DFT (r2SCAN) predicts that the H$_{i}$–N$_{C}$ pair in diamond (C) (charge 0, C3v symmetry, atom: the defect's N, with 1 H and 3 C as neighbours) has an Einstein wavenumber ν̃_E in the stiffest direction with the remaining atoms held fixed of 1001 cm⁻¹, a single-atom vibrational frequency along the axis of intermediate stiffness with all other atoms frozen of 982 cm⁻¹ and a lowest vibrational wavenumber from the single-atom partial Hessian (all other atoms frozen) of 840 cm⁻¹. r2SCAN-D4//ωB97X-D3(BJ) gives AlH(CH$_{3}$)$_{2}$ + N$_{2}$H$_{4}$ → AlH(NH$_{2}$NH)(CH$_{3}$) + CH$_{4}$ (gas-phase protonolysis) (remark: the same calculation in ωB97M-V missed its lab check on activation energies) an enthalpy of the singlet transition state relative to the separated reactants at 298 K of -6.9 kJ/mol. DFT-LDA predicts that HfO$_{2}$ (Pca2₁) doped with Sn at 3.12% of the cation sublattice (stress-free, one quasi-random Hf31SnO64 cell) (remark: not checked against measurements) has a unit-cell parameter a of 5.184 angstrom, a unit-cell parameter b of 4.977 angstrom and a c-axis lattice parameter of 4.999 angstrom. DFT (r2SCAN) predicts that an O atom (bonded to 3 Ga; 3.11 Å from the defect) at an O vacancy holding two H (charge +2; as one H on metal and a hydroxyl; the missing O was bonded to 3 Ga; nearest metals Ga at 1.8 Å, Ga at 1.9 Å, Ga at 2.4 Å, Ga at 3.1 Å and Ga at 3.5 Å) in amorphous Ga2O3 (remark: such values missed their lab check; a learned potential made the glass) has a NQCC C_Q for ¹⁷O of 6.34 MHz and an EFG asymmetry parameter η of 0.01. LAK + Boltzmann transport with a constant relaxation time predicts that YRhGe (Pnma) (r2SCAN structure, axes b < a < c) (remark: the same calculation in r2SCAN missed its lab check on Hall coefficients for a constant mean free path) has an ordinary Hall coefficient R$_{0}$ at 295 K in a weak field parallel to a (negative for electron-like carriers) of 2.82 ×10⁻¹⁰ m³/C, an initial slope dρ_H/dB of the ordinary Hall resistivity for B ∥ b at 295 K (negative if electron-like) of 2.51 ×10⁻¹⁰ m³/C, an ordinary weak-field Hall coefficient at 295 K with the field along the c axis (negative for electron-like carriers) of -3.00 ×10⁻¹⁰ m³/C and a direction-averaged initial slope dρ_H/dB of the ordinary Hall resistivity at 295 K (negative if electron-like) of 0.775 ×10⁻¹⁰ m³/C. HSE06-D3(BJ)//r2SCAN+rVV10 gives an inhibitor layer of butanethiol (bound by BuSH + OH* → C4H9S* + H2O) on amorphous SiO2 with 4.1 OH per nm² (1.45 nm² cell) (remark: r2SCAN+rVV10 missed its lab check on layers' densities and losses; one patch of a glass that a learned potential made; the slab has a lower form; this layer may not form) a mean reaction energy of the molecules added between 0 and 0.7 per nm² of 0.06 eV, a mean reaction energy of the molecules added between 0.7 and 1.4 per nm² of 0.20 eV, a mean reaction energy of the molecules added between 1.4 and 2.1 per nm² of 0.10 eV and a mean reaction energy of the molecules added between 2.1 and 2.8 per nm² of 0.09 eV. HSE06 on r2SCAN+rVV10 geometries predicts that a Pca2_1 HfO$_{2}$ (010) slab in vacuum (5 cation layers) (polar axis c, bare) (remark: this method missed its lab check; it may have no barrier to the lower form; only metastable; the k-mesh can miss a band edge) has an ionisation energy I from bulk E$_{v}$ at the face with higher E$_{vac}$ of 8.60 eV and an IP (bulk VBM, lower-vacuum-level side) of 8.52 eV. r2SCAN+rVV10 gives tetragonal (P42/nmc) HfO2 with Y on 6.25% of the cation sites and F on 3.12% of the anion sites (stress-free, one quasi-random Hf30Y2O62F2 cell) (remark: not checked against measurements; the tetragonal cell is distorted, and is tetragonal only on average) a shortest pseudocubic lattice parameter of 5.086 angstrom, an intermediate edge length of the pseudocubic cell of 5.087 angstrom and a largest pseudocubic lattice parameter of 5.186 angstrom. rev-vdW-DF2 with spin-orbit coupling predicts that a 3-layer stack of H-MoTe2 in AbA BcB CaC stacking (sites lettered from the bottom, anions in capitals) (remark: not checked against measurements) has a VBM at K relative to the vacuum level above of -4.956 eV, a share of the VBM partial charge density in layer 1 from the bottom of 0.00 %, a share of the VBM partial charge density in layer 2 from the bottom of 2 %, a share of the VBM partial charge density in layer 3 from the bottom of 98 %, an E$_{C}$ − E$_{vac}$,top at 0.60 of the Γ→K path of -4.157 eV and a contribution of layer 1 from the bottom to the conduction band minimum of 41 %. r2SCAN+rVV10 gives a C atom (in CO; bonded to O, and to 3 Ru of the surface) of reacted tricarbonyl(1,3-cyclohexadiene)ruthenium (split into C8H8O2Ru (on Ru) and CO (on Ru)) on bare Ru(0001) (coverage 0.99 per nm²) (remark: other products may be lower) a d(C–O) of 1.19 angstrom, a minimum adsorbate–substrate bond length d(C–Ru) of 2.04 angstrom, a longest C–Ru(surf) bond length of 2.22 angstrom and a vertical position with respect to the top non-H surface atom prior to adsorption of 1.5 angstrom. rev-vdW-DF2 gives CH2NH2 adsorbed on Ni/Si-terminated NiSi(111) a net adsorbate charge (Bader partitioning of the electron density) of -0.64 e, a work function shift on adsorption at 1 adsorbate per 1.16 nm² of -0.89 eV and a highest harmonic vibrational frequency of the adsorbate of 3363 cm⁻¹. r2SCAN+rVV10 gives a free-standing (100) film of 6 cation layers cut from polar orthorhombic (Pca21) ZrO2 (polar axis c, with 1 × (3 O replaced by 2 N) on each face per 26 Å² cell) (remark: not checked against measurements; the k-mesh can miss a band edge) a surface ionization potential on the side where the vacuum level lies higher of 6.25 eV, a lower of the two faces' vacuum levels minus the valence band edge energy of 6.21 eV, a χ (face with higher E$_{vac}$) of 3.16 eV, an electron affinity χ at the face with the lower vacuum level of 3.12 eV and a theoretical bandgap energy (counting any surface states) of 3.1 eV. r2SCAN+rVV10 predicts that a wurtzite-phase Al$_{0.67}$Sc$_{0.33}$N(0001) capacitor with RuO$_{2}$-terminated SrRuO$_{3}$(001) top and bottom electrodes shorted together (8 cation planes thick, ordered alloy with zigzag chains of the rarer cation, cubic perovskite SrRuO3 strained to fit the film, single domain, planes counted from the interface that the polarization points away from) (remark: not checked against measurements; the electrode is strained by up to 6.2%; an electrode reconstructed; an interface reacted) has a layer-averaged cation Bader charge (cation layer 7) of 2.23 e and a layer-averaged cation Bader charge (cation layer 8) of 2.23 e. LC-ωPBE-D3(BJ)/SMD//B3LYP-D4 with no outer waters gives complex formation in water ([ZrCl$_{3}$(H$_{2}$O)$_{4}$]⁺ + Cl⁻ ⇄ [ZrCl$_{4}$(H$_{2}$O)$_{2}$] + 2 H$_{2}$O) (remark: the same calculation in ωB97M-V/SMD missed its lab check; the method's mean absolute error on like measurements is 8.8 log units) a log10 of the stability constant at 25 °C of 9.6. optB88-vdW//rev-vdW-DF2 gives cyclo[CH2CH2CH2CH2CH] adsorbed on Ni(111) (remark: the same calculation in rev-vdW-DF2 missed its lab check) an E$_{form}$ using CH$_{4}$ gas and H$_{2}$ gas as references of 3.72 eV. transition-state theory on rev-vdW-DF2//r2SCAN+rVV10 predicts that the reaction Ru(tmm)(CO)3 → Ru(tmm)(CO)2* + CO (Ru(tmm)(CO)3 = tricarbonyl(trimethylenemethane)ruthenium) at a full inhibitor layer of benzotriazole (bound by benzotriazole + NH2* → C6H4N3* + NH3; 3.4 per nm²) on amorphous Si3N4 with 4.3 NH2 and 4.3 NH per nm² (1.16 nm² cell, gas at 10 Pa) (remark: not checked against measurements; from a constrained structure, not a true saddle; its edge-sharing tetrahedra may be unusually reactive; one patch of a glass that a learned potential made; the final products' energy is unknown; the slab has a lower form; with estimated vibrations) has a log10(net TOF / s⁻¹) at 150 °C, without competing reactions of -39.5, a log10(net TOF / s⁻¹) at 250 °C, without competing reactions of -32.0 and a log10(net TOF / s⁻¹) at 350 °C, without competing reactions of -26.9. r2SCAN+rVV10 predicts that the etch step (*Si)(*SiH)2SiH + HF(g) → (*Si)(*SiH)2SiF + H2(g) (HF replacing H) on hydrogen-terminated silicon (110) with one Si-H bond per top-layer atom (1.25 nm² cell) has a Si-F distance at the transition state (a bond that the reaction forms) of 2.00 Å, a H-H distance at the transition state (a bond that the reaction forms) of 0.95 Å, a fluorine–hydrogen separation in the transition state for the bond that breaks of 1.24 angstrom, a silicon–hydrogen separation in the transition state for the bond that breaks of 1.72 angstrom and a lower limit on the imaginary-mode frequency ν$_{i}$ at the saddle point of 985 cm⁻¹. RPBE on rescaled r2SCAN geometries gives a neutral W vacancy in WN (Pm-3m) (removed W referred to the pure element) (remark: not checked against measurements) a formation enthalpy of 3.7 eV. rev-vdW-DF2 predicts that the reaction Zn(Me-amd)(C2H5)* → Zn(C2H5)* + Me-amd* on Ir(111) (Me-amd: N,N'-dimethylacetamidinate) (remark: this method puts whole depositions too far uphill) has a surface reaction energy ΔE, each adsorbate in its own cell of -0.55 eV. HSE06-D3(BJ)//r2SCAN+rVV10 gives the reaction HfBr3* + F* + SiBr4(g) → HfBr4* + SiFBr3(g) at a top Hf atom (originally bonded to 6 F) on HfF4(100) (1.52 nm² cell) (remark: not checked against measurements; a state may be metastable) a ligand uptake energy (negative = exothermic) of 0.41 eV. hybrid DFT (HSE06) predicts that an N vacancy near the Si$_{3}$N$_{4}$/Al$_{0.25}$Ga$_{0.75}$N interface, polar faces of Al$_{0.25}$Ga$_{0.75}$N (1.2 Å into the amorphous Si3N4 from interface 1, the metal face, (0001), of Al0.25Ga0.75N against Si3N4, at a site bonded to 1 Ga + 2 Si) (remark: one site in one model; this method missed its lab check) has a one third of the trace of the 29Si hyperfine tensor A, atom with the most spin, charge state +2 of -255.0 MHz. transition-state theory on rev-vdW-DF2//r2SCAN+rVV10 predicts that MoCl5 adsorbed on a full inhibitor layer of ethanol (bound by EtOH → C2H5O* + ½ H2; 5.9 per nm²) on Mo (110), bare (1.54 nm² cell) (remark: not checked against measurements; the adsorbed precursor is ionized, so this holds only at about one per cell; with estimated vibrations) has an Arrhenius E$_{a}$ for molecular desorption at 400 °C of 1.97 eV, a log10(k$_{des}$/s⁻¹) for molecular desorption at 250 °C of -2.2, a log10(k$_{des}$/s⁻¹) for molecular desorption at 400 °C of 2.1 and a log10(k$_{des}$/s⁻¹) for molecular desorption at 550 °C of 4.8. HSE06 on r2SCAN geometries predicts that an O atom (bonded to 4 In; 2.35 Å from the defect) at interstitial H (charge -1; as H on metal; nearest metals In at 1.8 Å, In at 2.0 Å, In at 2.8 Å, In at 3.0 Å and In at 3.4 Å) in amorphous In-Ga-Zn-O (In:Ga:Zn = 3:1:2) (remark: such values missed their lab check; a learned potential made the glass; usually not the lowest form at this charge; includes a lasting rearrangement of the glass) has a NQCC C_Q for ¹⁷O of 0.19 MHz. HSE06 + transition-state theory with r2SCAN prefactors gives O-site vacancy in amorphous quaternary In–Ga–Zn–O, In:Ga:Zn = 2:1:1 (171-atom sample no. 3) (remark: a learned potential made the glass; not checked against measurements) a log10 defect diffusivity (cm²/s), 100 °C, E$_{F}$ at conduction band minimum, trapping at q = 0 of -17.7, a log10 defect diffusivity (cm²/s), 200 °C, E$_{F}$ at conduction band minimum, trapping at q = 0 of -14.0, a log10 defect diffusivity (cm²/s), 300 °C, E$_{F}$ at conduction band minimum, trapping at q = 0 of -11.6 and a log10 defect diffusivity (cm²/s), 400 °C, E$_{F}$ at conduction band minimum, trapping at q = 0 of -9.9. HSE06 (partly with r2SCAN force constants) + T-matrix and Boltzmann transport predicts that the O$_{P}$ defect in zinc-blende InP (charge +1, no free-carrier scattering, 1e20 defects/cm³) (remark: the same calculation in r2SCAN missed its lab check on dopants that give free carriers; the defect's scattering is probably a little low; the change in the bonds probably reaches beyond the atoms calculated) has a κ$_{ph}$ at 300 K for a 20 nm phonon-boundary scattering length of 4.48 W/(m K), a κ$_{ph}$ at 300 K for a 100 nm phonon-boundary scattering length of 11.4 W/(m K) and a κ$_{ph}$ at 300 K for a 1000 nm phonon-boundary scattering length of 26.9 W/(m K). detailed balance with unit sticking on RPBE//rev-vdW-DF2 predicts that Al(N(CH$_{3}$)$_{2}$)3 adsorbed on Al/Rh-terminated RhAl(110) (remark: the same calculation in rev-vdW-DF2 missed its lab check on binding energies) has a log10 of the desorption rate constant in s⁻¹ at 200 °C of 10.7, a log10 of the desorption rate constant in s⁻¹ at 300 °C of 12.2 and a log10 of the desorption rate constant in s⁻¹ at 400 °C of 13.1. DFT (PBEsol) predicts that rutile TiO2 with 1 Si for Ti in 8 formula units ((110) film clamped to the lattice of SnO2, space group P1, the ideal rutile cell's axes a ≤ b) (remark: not checked against measurements; for one orientation of the dopants; undoped rutile TiO2 comes out much too soft; includes local shifts around the defects) has a site-averaged Ti polar displacement δ$_{a}$ of 0.010 angstrom, a mean Ti polar displacement along the b axis of 0.040 angstrom and an average c-axis polar displacement of titanium atoms of 0.089 angstrom. rev-vdW-DF2 with HSE06 band edges predicts that the As$_{Al}$ defect in cubic AlP (with the pure elements as reservoirs) (remark: not checked against measurements) has a defect formation enthalpy with the Fermi energy at midgap of 2.62 eV and a stable charge state q at midgap E$_{F}$ of 1 e. r2SCAN+rVV10 gives the reaction O-H* + Ru(PhEt)(Et-chd) → O-Ru(Et-chd)(PhEt·H)* (Ru(PhEt)(Et-chd) = (1-ethyl-1,4-cyclohexadiene)(ethylbenzene)ruthenium) on amorphous TiO$_{2}$ film surface with an areal OH density of 4.1/nm² (1.46 nm² cell) (remark: not checked against measurements; one patch of a glass that a learned potential made) a ΔE$_{r}$ for forming the adsorbed products from the non-interacting reactants of -1.19 eV. scalar-relativistic r2SCAN gives an isolated neutral B–Cl atom pair (lowest electronic state found, the interaction energy over the bare nuclei's repulsion) (remark: not checked against measurements) a φ(r = 0.3 Å) of 0.226, a φ(r = 0.35 Å) of 0.183, a φ(r = 0.4 Å) of 0.150, a φ(r = 0.45 Å) of 0.123, a φ(r = 0.5 Å) of 0.103 and a φ(r = 0.6 Å) of 0.0762. DFT (PBEsol) gives Cl substituting for Co at the coincidence interface of Si-terminated CoSi2(111) with β-Si3N4(0001) (one solute atom per 0.49 nm², matched at 4:1 surface cells, rotated by 0°, Si3N4 strained by -1.2% and -1.2%) (remark: the same calculation in r2SCAN missed its lab check; an idealized interface, with no sites tried inside the Si3N4; the fracture surfaces are metastable; includes a transfer of charge that parted faces wouldn't have) a Rice-Wang strengthening energy per solute atom (positive = strengthening, negative = embrittling), solute remaining on the Si$_{3}$N$_{4}$ surface of -1.66 eV. r2SCAN on r2SCAN+rVV10 geometries gives reacted benzaldehyde (turned into C7H7O (with H from the slab, on Si)) on dimerized (100) surface of Si$_{0.5}$Ge$_{0.5}$ with (2×1) periodicity and one hydrogen atom adsorbed on each dimer atom (coverage 0.82 per nm²) (remark: one random arrangement of the alloy; other products may be lower) an E$_{vac}$(with adsorbate) − E$_{vac}$(without adsorbate) of -0.22 eV.